Calculated properties

Calculations on ordered Sn0.625Si0.125Ge0.25 (No. 8) with HSE06 yield an alloy formation enthalpy from the C2/m parent compounds Si3Ge and Sn3Ge of 26.22 meV/atom.